We ran PBEsol on TaS in I41md and found that its density of states within about 0.2 eV of the Fermi energy is 0.482 states/eV per atom, its average band velocity magnitude at E_F is 5.242 10⁵ m/s, its Voigt–Reuss–Hill shear modulus is 104.2 GPa, its polycrystalline Young's modulus (Hill) is 269.5 GPa, its elastic modulus C11 is 355.1 GPa and its elastic modulus C12 is 169.5 GPa.
When BiMgSeS in No. 160 is calculated with HSE06, the calculated band gap is 0.00 eV.
We ran HSE06+D3 on S in C2/c (at 4 GPa) and found that its calculated minimum direct energy gap is 3.119 eV and its harmonic mean of the directional hole effective masses is 1.363 m_e.
When CuRbSi2 in No. 131 is calculated with PBEsol (remark: doubtful: it relaxed to a cell whose proportions differ from the given one's by over 8%), the calculated band gap is 0.22 eV.
We ran PET-OMat-S (machine-learned potential) on MnPd9Au2 in P4/mmm and found that its elastic modulus C44 is 68.19 GPa, its Poisson's ratio (Voigt–Reuss–Hill average) is 0.369, its isotropic aggregate V_P is 4.083 km s⁻¹, its transverse elastic wave velocity in the polycrystal is 1.859 km s⁻¹ and its Debye temperature from elastic constants is 249.5 K.
When Al3Ga3Sb2PAs3 in No. 8 (-3% strain applied along the [100] axis) is calculated with SCAN, the average electron effective mass is 0.22 m_e.
We ran vdW-DF-cx on In3Sc4Se in No. 65 and found that its density of states within about 0.2 eV of the Fermi energy is 0.689 states/eV per atom.
When ordered CoPdGe0.5Si0.5 in No. 99 is calculated with r2SCAN (remark: doubtful), the E_f is -0.06 eV atom⁻¹.